Calculated properties

Task: estimate the DFT-PBEsol result for PtLaP (space group P-6m2).
Answer: B_0 125 GPa

Q: What does PET-MAD-S 1.6 (machine-learned potential) give for lithium zinc arsenide (space group P4/nmm)?
A: The B_0 is 48 GPa.

Q: What does SevenNet-0 (machine-learned potential) give for Ga3RuSc3Ge2 (space group P-62m)?
A: The B_0 is 98 GPa.

Task: estimate the HSE03 result for magnesium fluorosilicate (space group R-3).
Answer: B_0 28 GPa